Simulation summary

PET-OMat-S (machine-learned potential) predicts that Sr3PbSe4 (Pmmm) has a B_0 of 39 GPa.
PBEsol gives LaAl2In3Te6 (Cm) an atomic volume of 29.8 Å3/atom.